DFT results

Crystal & Symmetry & Case & Method & Remark & Result \\
\hline
Cu2GaTlS4 & I-42m & - & DFT-PBEsol & - & second-order elastic constant C$_{44}$ 39.66 GPa; Poisson's ratio ν$_{H}$ in the Hill approximation 0.334; v$_{L}$ (polycrystal) 4.545 km s⁻¹; polycrystalline shear wave velocity 2.270 km s⁻¹; Debye temperature derived from elastic moduli 279.6 K \\
HfCaF$_{6}$ & C2/m & - & DFT-r2SCAN & - & lowest q = 0 optical phonon frequency ν$_{opt}$ (minus sign if imaginary) 16.05 1/cm; ε$_{∞}$ (isotropic average) 1.875; static refractive index n(0) averaged over directions 1.369 \\
Ca2Zn2O2SeTe & P3m1 & - & PET-OMat-S (machine-learned potential) & - & lowest q = 0 optical phonon frequency ν$_{opt}$ (minus sign if imaginary) 42.01 1/cm; orientation-averaged phonon thermal conductivity at 300 K 2.589 W m⁻¹ K⁻¹; phonon thermal conductivity perpendicular to the c-axis at 300 K 3.220 W m⁻¹ K⁻¹; κ$_{L}$,c(300 K) 1.327 W m⁻¹ K⁻¹; κ$_{l}$,avg (300 K, no isotope scattering) 2.630 W m⁻¹ K⁻¹ \\
Ga$_{8}$PdNi$_{3}$ & Pm-3m & - & DFT-PBEsol & doubtful & average DOS within approximately ±0.4 eV of the Fermi level 0.357 states/eV per atom \\
AlNiGe & F-43m & external pressure of 8 GPa & DFT-HSE06 & - & calculated band gap 0.00 eV \\
MoAlO4 & Cmmm & - & PET-OMat-S (machine-learned potential) & doubtful: it relaxed to a cell whose proportions differ from the given one's by over 8% & bulk modulus B$_{0}$ 212 GPa \\
ZrAsSe & Immm & - & MS-PBEl & - & formation enthalpy -1.15 eV per atom \\
B3 BeTe & - & +0.75% uniaxial strain parallel to [001] & GFN1-xTB (tight binding) & - & strain energy 0.395 meV per atom; axial stress under uniaxial loading (tensile positive) 0.796 GPa \\
InZr$_{4}$SiN$_{2}$ & P-6m2 & - & DFT-PBEsol & - & lowest q = 0 optical phonon frequency ν$_{opt}$ (minus sign if imaginary) 75.80 1/cm; ab-plane electron-phonon resistivity at 300 K 26.80 μΩ-cm; phonon-limited resistivity along the c axis at 300 K 59.84 μΩ-cm; λ$_{e}$-ph 0.468; electron MFP at 300 K 5.495 nm \\
AgCoHf$_{4}$ & P4/mmm & - & DFT-r2SCAN & - & total magnetic moment per atom 0.18 μB/atom \\
Zr5Zn & P-62m & - & PET-OMAD-S (machine-learned potential) & - & lowest q = 0 optical phonon frequency ν$_{opt}$ (minus sign if imaginary) 82.76 1/cm \\
RbLiWO4 & I-4 & -3.6% uniaxial strain along [001] & r2SCAN0 & - & average volume per atom 18.1 Å^3/atom \\